{"compound": "a free-standing (001) film of 6 cation layers cut from polar orthorhombic (Pca21) ZrO2", "system": "polar axis c, 1×2 cell, with 2 × (OH⁻ added on the positive face and H⁺ added on the negative face), doped with 1 Be for Zr and 1 O vacancy per 53 Å² cell, dopants in the outermost cation layer at the polarization's positive face", "method": "LDA on r2SCAN+rVV10 geometries", "remark": "not checked against measurements; includes a lasting rearrangement of the host", "Be solution energy with wurtzite BeO as the Be source and monoclinic ZrO2 as the sink [eV per Be]": 0.994}
{"compound": "monoclinic ZrO2", "space_group": "P21/c", "system": "Si on Zr's site next to Si on Zr's site, charge 0, C1 symmetry, atom: the defect's Si with the longer distance to its nearest O, with 6 O as neighbours", "method": "r²SCAN", "highest single-atom vibrational wavenumber with all other atoms frozen [1/cm]": 489, "Einstein wavenumber along the intermediate principal axis (all other atoms fixed) [1/cm]": 463, "lowest principal Einstein frequency of the atom with the rest of the lattice held fixed [1/cm]": 398}
{"compound": "a-InGaO (In:Ga = 1:2)", "system": "Ga atom (bonded to 5 O at 1.84 to 2.10 Å), pristine, quenched model 4", "method": "LAK on r2SCAN geometries", "remark": "such values missed their lab check; a learned potential made the glass", "quadrupole interaction constant C_Q of the ⁷¹Ga nucleus [MHz]": 17.1}
{"compound": "bilayer of GaSe-type In2SSe (Se-In-In-S from the bottom) on GaSe-type In2SSe (S-In-In-Se from the bottom) sliding from AbbA BaaB to AbbA CbbC stacking", "system": "stacking written from the bottom layer up, anion sites capitalized", "method": "r2SCAN+rVV10", "remark": "not checked against measurements", "cell parameter a (kept at the isolated-layer value) [Å]": 3.930, "magnitude of the electrostatic potential step across a lone GaSe-type In2SSe layer on this lattice [V]": 0.173, "interlayer binding energy (in AbbA BaaB stacking) [meV/Å²]": 14.93, "energy barrier to sliding out of AbbA BaaB stacking [meV per unit cell]": 17.81, "sliding barrier per area (out of AbbA BaaB stacking) [meV/Å²]": 1.332, "interlayer sliding barrier from the AbbA CbbC stacking [meV per unit cell]": 14.53}
{"compound": "Ni substituting on the Cu site at the (211) twin interface in the θ phase CuAl2", "system": "most stable site, solute coverage of 1 atom per 0.74 nm²", "method": "r²SCAN", "shortest Ni–Al interatomic distance involving the solute [Å]": 2.40, "shortest Ni–Cu interatomic distance involving the solute [Å]": 2.44, "Bader charge of solute Ni [e]": -3.18, "Ni solute Voronoi volume [Å³]": 11.4}
{"compound": "organosilicate glass (SiCOH) with CH2 as a quarter of its bridges (modelled as Si32C16O48H32)", "system": "reaction Si-C + H2S → Si-SH + H-C of one molecule with one Si-C bond, at one 1.9 Å bond picked for a low product, with the attacked Si bonded to 1 O and 3 C, and the leaving C to 2 H and 2 Si at angles of 108°, 109° and 117° to the bond", "method": "r2SCAN on r2SCAN+rVV10 geometries", "remark": "not checked against measurements; the glass is a bond-switching model", "E(pre-reaction complex) − E(empty glass) − E(free molecule) [eV]": 0.18}
{"compound": "gaseous InH2(NMe3)", "system": "name: dihydrido(trimethylamine)indium", "method": "G0W0@ωB97X-D3(BJ)//ωB97X-D3(BJ)", "remark": "not checked against measurements", "vertical ionization energy from occupied level 1 (counted from the HOMO, degenerate levels as one) [eV]": 6.5, "vertical ionization energy from occupied level 2 (counted from the HOMO, degenerate levels as one) [eV]": 9.3, "vertical ionization energy from occupied level 3 (counted from the HOMO, degenerate levels as one) [eV]": 9.8, "vertical ionization energy from occupied level 4 (counted from the HOMO, degenerate levels as one) [eV]": 10.1, "vertical ionization energy from occupied level 5 (counted from the HOMO, degenerate levels as one) [eV]": 12.6, "vertical ionization energy from occupied level 6 (counted from the HOMO, degenerate levels as one) [eV]": 13.1}
{"compound": "reaction MoCp(CO)2(NO)* → MoCp(CO)(NO)* + CO* on Mo(321) precovered with 10.8 H per nm²", "system": "slab area 1.67 × 10⁻¹⁴ cm² per cell", "method": "harmonic transition-state theory on RPBE//rev-vdW-DF2", "remark": "may be too fast, as any rise to the separated fragments isn't counted", "log10 of the reactive sticking probability at 300 °C, assuming no blocking by the layer": -0.1}
{"compound": "amorphous InGaZnO_x (In/Ga/Zn molar ratio 1/4/1)", "system": "O atom (bonded to 1 In, 1 Ga and 1 Zn; 3.18 Å from the defect) at interstitial H (charge +1; as a hydroxyl; nearest metals Ga at 2.4 Å, In at 2.7 Å, Ga at 3.0 Å, Zn at 3.1 Å and Ga at 3.4 Å)", "method": "r²SCAN", "remark": "such values missed their lab check; a learned potential made the glass", "¹⁷O quadrupole coupling constant (C_Q) [MHz]": 5.66, "EFG asymmetry parameter η": 0.82}
{"compound": "adsorbate-free NiAl(110)", "system": "ordered monolayer of the alkyne C6H10 (R-C≡CH → RCC* + ½ H2, R = butyl), Γ = 3.46 molecules nm⁻², 2/cell", "method": "optB88-vdW on rev-vdW-DF2 geometries", "remark": "not checked against measurements", "grafting energy per molecule from the vapour onto the ungrafted surface (favourable when negative) [eV]": -1.42}
{"compound": "NbB2", "space_group": "P6/mmm", "system": "substitutional iridium on the niobium site", "method": "PBEsol on r2SCAN geometries", "remark": "not checked against measurements", "Ir impurity formation energy, referenced to bulk Ir and bulk Nb [eV]": 3.66}
{"compound": "fluorinated monoclinic HfO2(-111), with 18.3 F per nm²", "system": "ligand transfer F* + SiH4 → H* + SiH3F, which hands H to a top Hf atom (originally bonded to 5 F and 3 O), 1.31 nm² cell", "method": "r2SCAN+rVV10", "remark": "the product has a lower form; the starting site has a lower form; the surface is metastable, as it has a lower form", "equilibrium length of the newly formed H-Hf bond in the optimized product structure [Å]": 1.81}
{"compound": "amorphous SiO2 surface with OH at an areal density of 4.1 nm⁻²", "system": "Cl atom (in ClOP; bonded to P) of the adsorbed product of the step O-H* + O-POCl2* → (O)2POCl* + HCl (earlier: POCl3 binds at O-H and loses Cl as HCl), surface concentration Γ = 0.69 nm⁻²", "method": "HSE06 ΔSCF on r2SCAN+rVV10 geometries", "remark": "not checked against measurements; one small patch, and a learned potential made the glass; the surface is metastable, as it has a lower form; the product may have lower forms", "Cl 2p3/2 binding energy shift relative to Cl bonded to P in gas-phase POCl3 [eV]": -0.58}
{"compound": "tetragonal-phase (P4mm) BaTiO3 (001) capacitor with a SrO-ended SrRuO3(001) lower electrode and a SrO-ended SrVO3(001) upper electrode, shorted", "system": "17 cation planes thick, ending in TiO2, cubic perovskite SrRuO3 and cubic perovskite SrVO3 strained to fit the film, abrupt single-domain model, polarized away from the top interface, reached by spontaneous reversal from the opposite polarity, planes counted from the interface that the polarization points away from", "method": "r2SCAN+rVV10", "remark": "not checked against measurements", "out-of-plane polar cation–anion displacement δz in cation plane 1 [Å]": 0.14, "out-of-plane polar cation–anion displacement δz in cation plane 2 [Å]": 0.11, "out-of-plane polar cation–anion displacement δz in cation plane 3 [Å]": 0.12, "out-of-plane polar cation–anion displacement δz in cation plane 4 [Å]": 0.11, "out-of-plane polar cation–anion displacement δz in cation plane 5 [Å]": 0.12, "out-of-plane polar cation–anion displacement δz in cation plane 6 [Å]": 0.11}
{"compound": "diamond cubic Si", "system": "bismuth–vacancy pair (E center), charge 0, spin 1/2, about Cs symmetry, nucleus: Si with 4 Si at 2.36 Å, 3.84 Å from the atom with the most spin, mean of 2 alike", "method": "HSE06", "remark": "the ground state is unsure; may be spin-contaminated", "spin density integrated over the atom's Voronoi cell [electrons]": 0.033, "l = 0 projected spin population in the atom's PAW sphere [electrons]": 0.003, "p-projected spin magnetization within the atom's PAW sphere [electrons]": 0.012, "d-orbital spin population in the atom's PAW sphere [electrons]": 0.001}
{"compound": "Y-doped layered hexagonal AlN (8.33% of cation sites, layers held flat)", "system": "εxx = εyy = +1% referred to the wurtzite phase's (0001) plane, one SQS realization, Al44Y4N48", "method": "HSE06 on r2SCAN+rVV10 geometries", "remark": "not checked against measurements", "E_VBM − E_VBM(wurtzite film), aligned at the anions [eV]": 1.25, "bottom of the conduction band relative to that in the wurtzite film after aligning at the anion sites [eV]": 0.18}
{"compound": "zinc-blende ZnS", "space_group": "F-43m", "system": "Ag on Zn's site next to a vacancy of Zn, in its lowest form at each charge", "method": "DD-r2SCAN", "remark": "not checked against measurements", "P_min (q = -1, EF at VBM), lowest principal value of the elastic dipole tensor Pij (P > 0 for expansion) [eV]": -5.6, "intermediate principal value of the force dipole tensor (elastic dipole, positive for dilation of the crystal) in the -1 charge state, EF at the valence band top [eV]": 3.9, "highest elastic dipole principal value for the defect with charge -1, Fermi level at the top of the valence band (expansion positive) [eV]": 4.6}
{"compound": "low-density a-InGaZnO4 (ρ = 5.53 g/cm³)", "system": "In atom (neighbours O at 2.12, 2.14, 2.16, 2.17 and 2.32 Å; nearest metal Zn at 3.07 Å; 5.14 Å from the defect) at an O vacancy with one H 2.6 Å away (charge 0; as H on metal; the missing O was bonded to 4 In; the metals nearest to the vacant site are In at 2.1 Å, In at 2.2 Å, In at 2.6 Å, In at 2.7 Å and Ga at 3.6 Å)", "method": "LAK on r2SCAN geometries", "remark": "a learned potential made the glass; this form is never the stable one in HSE06", "site-projected s spin magnetisation (PAW sphere) [electrons]": 0.000, "p-projected spin density integrated over the atomic PAW sphere [electrons]": -0.001, "d-orbital spin population in the atom's PAW sphere [electrons]": 0.000}
{"compound": "beta-Ga2O3", "space_group": "C2/m", "system": "pair made of substitutional beryllium on the gallium site and substitutional calcium on the gallium site, charge -1, spin 1/2, on the Ga site with 4 O at a mean 1.84 Å and the Ga site with 6 O at a mean 2.00 Å, about C1 symmetry, nucleus: Ga with 4 O at 1.84 to 1.87 Å, 2.92 Å from the atom with the most spin", "method": "r2SCAN on HSE06 geometries", "⁶⁹Ga quadrupole coupling constant [MHz]": 20.7, "spin density integrated over the atom's Voronoi cell [electrons]": -0.002}
{"compound": "antipolar Pbca phase of HfO2 with Sc substituted on 6.25% of the cation sites and 1.56% of the O sites vacant for charge compensation", "system": "epitaxially strained to the (001) plane of the polar phase at -2% biaxial strain, in its own lowest-energy orientation, single Hf30Sc2O63 SQS", "method": "r2SCAN+rVV10", "remark": "not checked against measurements", "relative energy with respect to the ferroelectric Pca2_1 film [meV per formula unit]": -47.9}
{"compound": "4H-SiC", "system": "pair made of substitutional boron on the silicon site and substitutional magnesium on the silicon site, 4H polytype, charge -1, spin 1, on the quasi-cubic site of Si and the quasi-cubic site of Si, about C1 symmetry, nucleus: Si with 4 C at 1.88 to 1.90 Å, 1.88 Å from the atom with the most spin", "method": "PBEsol on HSE06 geometries", "remark": "the ground state is unsure", "spin density integrated over the atom's Voronoi cell [electrons]": 0.014}
{"compound": "amorphous In-Ga-Zn oxide (In:Ga:Zn = 5:1:6)", "system": "In atom (with a share of the trapped electrons; neighbours O at 2.09, 2.10 and 2.17 Å; nearest metal Zn at 2.82 Å; 4.02 Å from the defect) at interstitial H (charge -1; as a hydroxyl; nearest metals Zn at 2.2 Å, Zn at 2.4 Å, In at 2.5 Å, Zn at 2.7 Å and In at 2.7 Å)", "method": "LAK ΔSCF on r2SCAN geometries", "remark": "not checked against measurements; a learned potential made the glass; it may ionize in a larger cell; metals trap two of the electrons, and in HSE06 such forms are almost never as stable as charge +1; without the cell's charged background, about 0.2 eV higher per unit of positive charge", "In 3d core-level binding energy shift relative to the In average in the defect-free film [eV]": -0.66}
{"compound": "MnCl2(10-14)", "system": "reaction Mn(C2H5)* + Cl* + C2H6(g) → Mn(C2H5)2* + HCl(g) at a top Mn atom (originally bonded to 5 Cl), periodic surface cell, 1.58 nm² in area", "method": "ωB97M-V//r2SCAN+rVV10", "remark": "not checked against measurements; a state may be metastable", "ligand-uptake reaction energy [eV]": 2.73}
{"compound": "zinc-blende CdTe", "system": "substitutional arsenic on the tellurium site, net magnetization 1 μB (q = 0), 0 μB (q = -1)", "method": "HSE06 + one-dimensional multiphonon theory", "remark": "one charge is never the lowest (negative U); from an extrapolated curve; near or past the s-wave limit, so it only shows fast capture; such values missed their lab check badly, and real capture can be far faster", "hole capture cross section by direct multiphonon emission at 300 K for the defect in charge state -1 [cm²]": 1.7e-12, "hole capture cross section by direct multiphonon emission at 150 K for the defect in charge state -1 [cm²]": 3.9e-12, "hole capture cross section by direct multiphonon emission at 450 K for the defect in charge state -1 [cm²]": 1e-12, "direct multiphonon rate coefficient for hole capture at T = 300 K into the defect with initial charge q = -1 [cm³/s]": 2.3e-05, "apparent activation energy Eσ for hole capture at charge -1, from the cross-section near 300 K [eV]": -0.03}
{"compound": "hydroxylated anatase TiO2(001), with 4.7 terminal OH per nm²", "system": "surface Ti atom (bonded to 5 O, and to O of the adsorbate; 1.5 Å below the adsorbate-free surface's top heavy atom) beside intact adsorbed BuPO3H2, coverage 0.78 per nm²", "method": "PBEsol ΔSCF on r2SCAN+rVV10 geometries", "remark": "its lab check passed, but had no case like this; the real surface's full reconstruction is left out; its calibration, in a metal, may not carry over; less sure for a transition metal in a compound", "Ti 2p3/2 core-level binding energy (CLBE, from the surface's pre-adsorption vacuum level, aligned to one measured peak) [eV]": 463.17}
{"compound": "substitutional Ru on the Al sublattice at the NiAl(110)/bcc Ta(110) coincidence interface", "system": "most stable site, one solute atom per 0.70 nm², matched at 2:3 surface cells, rotated by 0°, Ta strained by 0.1% and 0.1%", "method": "r²SCAN", "remark": "an idealized interface, with no sites tried inside the Ta", "shortest Ru–Ta interatomic distance involving the solute [Å]": 2.50, "shortest Ru–Ni interatomic distance involving the solute [Å]": 2.53, "shortest Ru–Al interatomic distance involving the solute [Å]": 2.79, "Bader charge of solute Ru [e]": -0.86, "Ru solute Voronoi volume [Å³]": 13.7}
{"compound": "amorphous In-Ga oxide (In:Ga = 2:1)", "system": "O vacancy holding two H (charge +2)", "method": "r²SCAN", "remark": "not checked against measurements; a learned potential made the glass; without the cell's charged background, about 0.2 eV higher per unit of positive charge; with the core hole its sign may differ; some sites include a lasting rearrangement of the glass", "average over 8 defect sites of the mean initial-state O 1s core-level binding-energy shift of non-hydroxyl O atoms within 4 Å of the defect, relative to the same atoms without the defect [eV]": 0.15, "initial-state O 1s ⟨EB(with defect) − EB(without defect)⟩ over the same non-OH O atoms within 4 Å of the defect (minimum of 8 sites) [eV]": 0.09, "initial-state O 1s binding energy shift (averaged over non-hydroxyl O within 4 Å of the defect, relative to the same atoms in the defect-free structure, maximum of 8 sites) [eV]": 0.19}
{"compound": "amorphous InGaZnO_x (In/Ga/Zn molar ratio 1/3/6)", "system": "Zn atom (bonded to 5 O; 3.83 Å from the defect) at an O vacancy with one H 3.6 Å away (charge -1; as H on metal; the missing O was bonded to 4 Zn; the metals nearest to the vacant site are Zn at 1.6 Å, In at 1.6 Å, Zn at 1.9 Å, Zn at 3.3 Å and Zn at 3.5 Å)", "method": "HSE06 on r2SCAN geometries", "remark": "such values missed their lab check; a learned potential made the glass; metals trap two of the electrons, and in HSE06 such forms are almost never as stable as charge +1", "C_Q(⁶⁷Zn) [MHz]": 17.3}
{"compound": "oxygen vacancy (V_O) in the vicinity of the Al2O3/Al0.25Ga0.75N(0001) interface", "system": "0.8 Å from interface 1 into the amorphous Al2O3 layer, Ga-polar Al0.25Ga0.75N(0001) in contact with a-Al2O3, site with 2 Al, 1 Ga nearest neighbours", "method": "TASK", "remark": "one site in one model; a metastable level in HSE06; a lower structure may be missing; the same calculation in HSE06 missed its lab check", "ε(+2/+1) − E_VBM, Al0.25Ga0.75N [eV]": 1.74}
{"compound": "amorphous In-Ga-Zn oxide (In:Ga:Zn = 2:3:1)", "system": "O atom (bonded to 1 In, 1 Ga and 2 Zn; 3.73 Å from the defect) at an O vacancy holding one H (charge +1; as H on metal; the missing O was bonded to 1 In, 2 Ga and 1 Zn; nearest metals Ga at 1.8 Å, Zn at 2.2 Å, In at 2.4 Å, Ga at 3.1 Å and Zn at 3.5 Å)", "method": "r²SCAN", "remark": "such values missed their lab check; a learned potential made the glass; includes a lasting rearrangement of the glass", "¹⁷O quadrupole coupling constant (C_Q) [MHz]": -0.59, "EFG asymmetry parameter η": 0.62}
{"compound": "bare Cu(110)", "system": "etch step CHF3(g) → CHF2 (on 2 Cu) + F (on 2 Cu) (CHF3 breaking its C-F bond), 1.08 nm² cell", "method": "r2SCAN+rVV10", "QTAIM charge of the reacting Cu atom in the transition state [e]": 0.22, "QTAIM charge of the reacting C atom in the transition state [e]": 1.48, "QTAIM charge of the reacting F atom in the transition state [e]": -0.68}
{"compound": "wurtzite ZnO", "system": "pair made of substitutional aluminum on the zinc site and a vacant zinc site, charge -1, C1 symmetry, local vibrational mode: the 2nd highest of 7 found about its light atoms, mainly a stretch of O-Al", "method": "r²SCAN", "remark": "its lab check passed, but had no case like this; the defect has a further local mode, which wasn't calculated", "harmonic isotopic shift on replacing ¹⁶O with ¹⁸O at a site 1.79 Å from the defect's Al [1/cm]": -10.5}